orthorhombic Sn2In2AlPtSr3 (Amm2, #38) was studied in GGA-PBEsol, where its E_form equals -0.6 eV atom⁻¹.
The (110) face of orthorhombic Sn2ZnAg6 (Immm, #71) (8.5 Å thick film) was studied in r²SCAN, where its vacuum work function equals 4.2 eV.
Neutral Ge on the N site in orthorhombic Ta3GeN (Cmcm, #63) (30-atom supercell) was studied in GGA-PBEsol, where its near-Fermi-level density of states (DOS, window half-width ≈ 0.4 eV) equals 0.436 states/eV per atom.
Within BEEF-vdW, the (100) face of monoclinic Al2Pd8Sb (C2/m, #12) (13.2 Å thick film) is found to have a vacuum work function of 4.7 eV.
A neutral N vacancy (site 4 of 7) in Hf2Zr4TiN7 (Cm) (42-atom cell, from the pure elements) was studied in HSE06 (remark: doubtful: it includes the strain energy of another functional's geometry), where its defect formation energy equals 2.8 eV.
Within GGA-PBEsol, a (0001) film of Ti3Mo2 (about 9 Å thick ({111} on the underlying cubic axes), with Mn for the outermost Ti) is found to have a vacuum work function of 4.6 eV.
Within SevenNet-l3i5 (machine-learned potential), the (100) surface of Pt8Sn (I4/mmm) (8.4 Å film) is found to have a γ_surf of 1.6 J/m2.
The (100) face of orthorhombic InZn2AgSr (Imm2, #44) (8.6 Å thick film) was studied in WC, where its near-Fermi-level density of states (DOS, window half-width ≈ 0.2 eV) equals 0.553 states/eV per atom.
Within r²SCAN+D3(BJ)+SOC, tetragonal MoW6Nb (P4/mmm, #123) is found to have a near-Fermi-level density of states (DOS, window half-width ≈ 0.4 eV) of 0.379 states/eV per atom.
Within GGA-PBEsol, a film with its surfaces parallel to the (110) planes of Au5La4Ca (~10 Å thick ({110} of the parent cubic lattice), outermost Ca replaced by Y) is found to have a computed E_gap of 0.0 eV.
Within LDA, a Sn-for-Nb substitution in cation-ordered rock-salt NbLi3O4 (substitution level 1/4) is found to have a total magnetization of the cell of 0.998 μ_B and a max. atomic spin moment ms of 0.119 μ_B.
The (001) face of orthorhombic GeSi2 (Pmna, #53) (d_slab = 11.0 Å, hydrogen termination) was studied in HSE06, where its valence band maximum below the vacuum level equals 5.0 eV.
An Y-for-Sr substitution in orthorhombic HfSrO3 (Pnma, #62) (substitution level 1/8) was studied in rev-vdW-DF2 (remark: doubtful: it includes the strain energy of another functional's geometry), where its substitution energy E_sub equals 1.3 eV.
Within GGA-PBEsol, the (010) face of orthorhombic NbZr3N3 (Cmcm, #63) (9.0 Å thick film) is found to have a near-Fermi-level density of states (DOS, window half-width ≈ 0.2 eV) of 0.567 states/eV per atom.
The (11-20) surface of CaYCu2Ge2 (P-3m1) (4.2 Å film) was studied in r²SCAN+SOC, where its vacuum work function equals 3.2 eV.
Neutral In on the Ba site in trigonal CrInBaF6 (P3m1, #156) (54-atom supercell) was studied in r²SCAN, where its total magnetization of the cell equals 17 μ_B and its max. atomic spin moment ms equals 2.531 μ_B.
hexagonal Sn8Ru (P-62m, #189) was studied in LDA, where its near-Fermi-level density of states (DOS, window half-width ≈ 0.4 eV) equals 0.570 states/eV per atom.
A neutral O monovacancy in monoclinic Cu2Sc6O (P2_1/c, #14) (36-atom host supercell, chemical potentials taken from the elemental phases) was studied in MACE-MPA-0 (machine-learned potential) (remark: doubtful), where its defect formation energy equals 6.6 eV.
BaAuIn2Ge (I4mm) was studied in GGA-PBEsol, where its average volume per atom equals 25 Å³/atom.
tetragonal AuPd2Sc5 (I4/mcm, #140) was studied in r²SCAN, where its near-Fermi-level density of states (DOS, window half-width ≈ 0.4 eV) equals 1.033 states/eV per atom.
A neutral H interstitial in trigonal ordered InSe0.75S0.25 (P3m1, #156) (32-atom host supercell, chemical potentials taken from the elemental phases) was studied in PET-OMat-S+D3(BJ) (machine-learned potential), where its defect formation energy equals 1.0 eV.
Within r²SCAN+rVV10, a N-for-S substitution (site 5 of 6) in trigonal Zn2HgCd3S6 (P3m1, #156) (substitution level 1/18) is found to have a substitution energy E_sub of 3.9 eV.
triclinic FeBa3C4 (P-1, #2) was studied in HSE06, where its computed E_gap equals 0.0 eV.
The (110) face of tetragonal Zr2HfCN2 (I4/mmm, #139) (4.6 Å thick film) was studied in HSE06, where its vacuum work function equals 2.4 eV.